DFT results

crystal; symmetry; theory; remark; highest zone-center phonon [cm⁻¹]
ScZrPSe; R3m; PET-OMat-S (machine-learned potential); without LO-TO splitting; 375
MnFe3Ni; R3m; MEAM (force field); without LO-TO splitting; 250
Sc3C; R-3m; DFT-PBEsol; without LO-TO splitting; 484
RhCo; P-3m1; DFT-PBEsol; without LO-TO splitting; 278